First-principles data

[hybrid DFT (HSE06)] Mo1 Nb7 (#139): density of states within about 0.4 eV of the Fermi energy = 1.074 states/eV per atom
[DFT (r2SCAN)] Al1 Cu1 Pt2 (#123), neutral platinum antisite on the aluminum site (PtAl), 32-atom simulation cell: density of states within about 0.4 eV of the Fermi energy = 0.307 states/eV per atom
[r2SCAN+D3(BJ)] silver antimony ditelluride (#164), neutral vacancy on the tellurium sublattice (VTe) (next to 6 Sb), 36-atom simulation cell (remark: doubtful: the cells may differ in a second way, such as a distortion that only some of them made, so their differences needn't come from the stated change): density of states within about 0.4 eV of the Fermi energy = 0.385 states/eV per atom
[hybrid DFT (HSE06)] AuInSb (F-43m), neutral Sb vacancy, 48-atom cell: density of states within about 0.4 eV of the Fermi energy = 0.419 states/eV per atom
[DFT (r2SCAN)] BaFeAl3 (Pm-3m), Mn substituting for Fe, 1 in 7: density of states within about 0.4 eV of the Fermi energy = 0.353 states/eV per atom
[HSEsol] Re3 S4 Ta1 Te4 (#160): density of states within about 0.4 eV of the Fermi energy = 0.288 states/eV per atom
[DFT (LDA)] Al3 Ga2 Pt1 Sc3 (#189), neutral aluminum interstitial (Al_i), 27-atom simulation cell: density of states within about 0.4 eV of the Fermi energy = 0.411 states/eV per atom
[DFT (r2SCAN)] Al4 Fe3 Zn1 (#123): density of states within about 0.4 eV of the Fermi energy = 0.651 states/eV per atom, electron spin polarization in an energy window around EF = -49.30 %, largest on-site spin moment = 2.091 μ_B
[vdW-DF-C09] SrPd2As2P2 (Immm): density of states within about 0.4 eV of the Fermi energy = 0.290 states/eV per atom, Hill shear modulus = 15.86 GPa, VRH-averaged elastic modulus E = 44.80 GPa, Poisson's ratio (Voigt–Reuss–Hill average) = 0.412, longitudinal sound velocity vl (polycrystalline) = 4.326 km/s, isotropic aggregate VS = 1.672 km/s
[DFT-PBEsol] Co1 Ni14 Pd1 (#38), neutral vacancy on the nickel sublattice (VNi) (site 4 of 7), 48-atom simulation cell: density of states within about 0.4 eV of the Fermi energy = 1.486 states/eV per atom, electron spin polarization in an energy window around EF = -67.24 %, largest on-site spin moment = 1.775 μ_B
[DFT-PBEsol] C3 Mo1 Si1 Ta1 (#8): density of states within about 0.4 eV of the Fermi energy = 0.479 states/eV per atom, Hill shear modulus = 70.96 GPa, VRH-averaged elastic modulus E = 192.5 GPa, Poisson's ratio (Voigt–Reuss–Hill average) = 0.356, longitudinal sound velocity vl (polycrystalline) = 6.419 km/s, isotropic aggregate VS = 3.032 km/s
[r2SCAN+D3(BJ)] S7 Sn4 Te1 (#6), indium substitutional on tin (InSn) (site 2 of 4), 25% In doping (remark: doubtful: the average over energy may be far from the value at the Fermi level itself, and can even change the other way): density of states within about 0.4 eV of the Fermi energy = 0.226 states/eV per atom
[hybrid DFT (HSE06)] In2AsSb (P4/nmm), Si substituting for As, 1 in 8: density of states within about 0.4 eV of the Fermi energy = 0.321 states/eV per atom
[DFT (r2SCAN)] Ga1 Pd1 Zr2 (#123), aluminum substitutional on gallium (AlGa), 25% Al doping: density of states within about 0.4 eV of the Fermi energy = 0.733 states/eV per atom
[DFT (r2SCAN)] TiMnCu4In2 (P4/mmm), Mo substituting for Ti, 1 in 4: density of states within about 0.4 eV of the Fermi energy = 0.378 states/eV per atom, electron spin polarization in an energy window around EF = 6.32 %, net spin magnetization integrated over the cell = 18.51 μ_B, largest on-site spin moment = 4.104 μ_B
[hybrid DFT (HSE06)] SrRhGeSi2 (I4mm), Cu substituting for Si, 1 in 10: density of states within about 0.4 eV of the Fermi energy = 0.319 states/eV per atom
[MS0] MgGa6Al (P4/mmm), neutral Al vacancy, 32-atom cell: density of states within about 0.4 eV of the Fermi energy = 0.367 states/eV per atom
[optB88-vdW] TaTe5 (Cmcm): density of states within about 0.4 eV of the Fermi energy = 0.460 states/eV per atom
[BEEF-vdW] Ba2 La1 O6 Zr1 (#12), neutral vacancy on the barium sublattice (VBa), 30-atom simulation cell (remark: doubtful: the cells may differ in a second way, such as a distortion that only some of them made, so their differences needn't come from the stated change): density of states within about 0.4 eV of the Fermi energy = 0.905 states/eV per atom
[DFT-PBEsol] Ba1 Ge1 Rh1 Sr1 (#160), magnesium substitutional on strontium (MgSr), sublattice concentration 1/7: density of states within about 0.4 eV of the Fermi energy = 0.891 states/eV per atom
[rev-vdW-DF2] B2 Ir2 Sr1 (#70): density of states within about 0.4 eV of the Fermi energy = 0.197 states/eV per atom
[DFT (r2SCAN)] Mg2 Pt3 Zr1 (#164), indium substitutional on magnesium (InMg) (site 3 of 3), sublattice concentration 1/12: density of states within about 0.4 eV of the Fermi energy = 0.453 states/eV per atom
[SOGGA11] Mg4YAu5 (P4/mmm), Zn substituting for Au (site 1 of 3), 1 in 20: density of states within about 0.4 eV of the Fermi energy = 0.366 states/eV per atom
[DFT-PBEsol] Co4 Mo1 Nb1 (#166), neutral vacancy on the molybdenum sublattice (VMo), 36-atom simulation cell: density of states within about 0.4 eV of the Fermi energy = 1.380 states/eV per atom, electron spin polarization in an energy window around EF = -1.87 %, net spin magnetization integrated over the cell = 1.512 μ_B, largest on-site spin moment = 0.634 μ_B
[hybrid DFT (HSE06)] Fe1 Ni7 Pd2 (#10), cobalt substitutional on palladium (CoPd), sublattice concentration 1/6: density of states within about 0.4 eV of the Fermi energy = 0.310 states/eV per atom, electron spin polarization in an energy window around EF = -31.16 %, largest on-site spin moment = 3.414 μ_B
[rev-vdW-DF2] Rh2 Sb1(1 0 0) slab (#62), 11.4 Å thick film: density of states within about 0.4 eV of the Fermi energy = 0.894 states/eV per atom
[DFT-PBEsol] Ag1 Pd4 Ti3 (#51): density of states within about 0.4 eV of the Fermi energy = 0.887 states/eV per atom, electron spin polarization in an energy window around EF = 4.21 %, largest on-site spin moment = 0.284 μ_B
[DFT-PBEsol] RuPtNiAl3 (P4mm): density of states within about 0.4 eV of the Fermi energy = 0.318 states/eV per atom
[rev-vdW-DF2] Sr3Mg2In9 (C2/m), Ge substituting for In (8-fold site), 1 in 18: density of states within about 0.4 eV of the Fermi energy = 0.388 states/eV per atom
[hybrid DFT (HSE06)] Cu1 Hf1 Ni2 (#139): density of states within about 0.4 eV of the Fermi energy = 0.295 states/eV per atom
[rSCAN] Ta4AlC3 (P63/mmc), W substituting for Ta (3-fold site), 12.5% W: density of states within about 0.4 eV of the Fermi energy = 0.332 states/eV per atom
[rev-vdW-DF2] O1 Sc2 Y2 (#123): density of states within about 0.4 eV of the Fermi energy = 1.128 states/eV per atom